amorphous Ta2O5 with 4.7 OH per nm², carrying the product of O-H* + Ru(dmbd)(CO)3 → O-Ru(CO)3(dmbd·H)*, reaction Ru(CO)3(dmbd·H)* + H2 → RuH(CO)3(dmbd·H)* + H* (with that H on an atom that held the fragment), supercell area 1.27 nm², p_gas = 10 Pa | transition-state theory on HSE06-D3(BJ)//r2SCAN+rVV10 (remark: not checked against measurements; one patch of a glass that a learned potential made; the precursor's own reaction is doubtful; the saddle may be that of another motion; the slab has a lower form; with estimated vibrations) | log10[k(250 °C)/s⁻¹] for the adsorbed precursor state reacting 1.2
COS(ads) on clean W(110), coverage 0.88 × 10¹⁴ cm⁻², molecular state | rev-vdW-DF2 (remark: at best metastable, as a reacted form is lower in r2SCAN+rVV10) | closest bonding distance of adsorbate C to surface W 2.10 Å